Simulation summary

SevenNet-l3i5 (machine-learned potential) gives Ca4Cu4Sb3As in I4mm a transverse elastic wave velocity in the polycrystal of 1.877 km s⁻¹ and a θ_D from the mean sound velocity of 221.1 K.
DFT (PBEsol) gives wurtzite GaSb a transverse elastic wave velocity in the polycrystal of 2.322 km s⁻¹ and a θ_D from the mean sound velocity of 251.3 K. Experimentally, GaSb (F-43m) has a transverse speed of sound of 2.52 km/s. Experimentally, GaSb (zincblende, F-43m) has a Debye temperature of 274 K (200 K, calorimetric).
HSE12 predicts that LiCuInAlTe4 in I-4, No. 82 has a transverse elastic wave velocity in the polycrystal of 1.900 km s⁻¹ and a θ_D from the mean sound velocity of 203.2 K.
PET-OMAD-S (machine-learned potential) predicts that Nb2AsP in Pc, No. 7 has a transverse elastic wave velocity in the polycrystal of 3.353 km s⁻¹ and a θ_D from the mean sound velocity of 438.2 K.
DFT (r2SCAN) gives BaGd2O3 in P-3m1, No. 164 (remark: not the ground state) a transverse elastic wave velocity in the polycrystal of 2.782 km s⁻¹ and a θ_D from the mean sound velocity of 360.8 K.
DFT (PBEsol) gives Ag2CdSnSeS3 in Pm, No. 6 a transverse elastic wave velocity in the polycrystal of 1.503 km s⁻¹ and a θ_D from the mean sound velocity of 173.7 K.
DFT (PBEsol) gives HfZr3O8 in P2/m, No. 10 a transverse elastic wave velocity in the polycrystal of 3.902 km s⁻¹ and a θ_D from the mean sound velocity of 557.1 K.
PET-OMat-S+D3(BJ) (machine-learned potential) predicts that Co4P4SeS3 in R3 has a transverse elastic wave velocity in the polycrystal of 4.645 km s⁻¹ and a θ_D from the mean sound velocity of 647.6 K.
DFT (PBEsol) predicts that Pt4I3Br5 in P1, No. 1 has a transverse elastic wave velocity in the polycrystal of 0.962 km s⁻¹ and a θ_D from the mean sound velocity of 102.8 K.
BEEF-vdW predicts that MgGa2SeSTe2 in P1, No. 1 has a transverse elastic wave velocity in the polycrystal of 2.026 km s⁻¹ and a θ_D from the mean sound velocity of 217.4 K.
PET-OMat-S (machine-learned potential) predicts that Sc2MnFeAu8 in I4/mmm, No. 139 has a transverse elastic wave velocity in the polycrystal of 1.583 km s⁻¹ and a θ_D from the mean sound velocity of 204.0 K.
PET-MAD-S 1.6 (machine-learned potential) predicts that Ca3MgCdAl in I4/mmm has a transverse elastic wave velocity in the polycrystal of 2.575 km s⁻¹ and a θ_D from the mean sound velocity of 280.1 K.
DFT (PBEsol) gives CaPb2Te3 in Immm, No. 71 a transverse elastic wave velocity in the polycrystal of 1.860 km s⁻¹ and a θ_D from the mean sound velocity of 192.2 K.
DFT (PBEsol) predicts that Ba4Li3AgAs4 in Imm2 has a transverse elastic wave velocity in the polycrystal of 2.416 km s⁻¹ and a θ_D from the mean sound velocity of 267.2 K.
EAM (force field) gives Ti3MoWAl in I4/mmm (remark: doubtful: it relaxed to a cell whose proportions differ from the given one's by over 8%) a transverse elastic wave velocity in the polycrystal of 2.773 km s⁻¹ and a θ_D from the mean sound velocity of 360.3 K.
DFT (PBEsol) gives Be2Si2BiSb3 in C2, No. 5 a transverse elastic wave velocity in the polycrystal of 2.674 km s⁻¹ and a θ_D from the mean sound velocity of 302.6 K.